First-principles data

At the transition-state theory on r²SCAN+rVV10 level, RuO4 adsorbed on a full inhibitor layer of octylphosphonic acid (bound by OctPO3H2 + OH* → PC8H18O3* + H2O; 4.1 per nm²), less one molecule per cell, on a-SiO2 (4.1 OH/nm²) (1.45 nm² periodic slab, gas held at 10 Pa) (remark: not checked against measurements; one patch of a glass that a learned potential made; the reference layer relaxed to a lower form; the slab has a lower form; with estimated vibrations) shows a log10 of the equilibrium site occupancy (fraction of sites) by the intact molecule at 250 °C, neglecting reactions of -6.4.